* a free-standing (100) film of 6 cation layers cut from polar orthorhombic (Pca21) Hf0.5Zr0.5O2, polar axis c, Hf and Zr in alternate planes, 1×2 cell, bare, doped with 1 Ba for Hf and 1 O vacancy per 51 Å² cell, dopants in the second cation layer at the face with the lower vacuum level before doping: r2SCAN+rVV10 (remark: not checked against measurements; includes a lasting rearrangement of the host) ECN_av(Ba) 7.5, average bond length around barium 2.623 Å, mean Ba Bader charge 1.54 e, shortest Ba–V_O distance 1.46 Å, mean Δ(bond vector) far from dopants 0.03 Å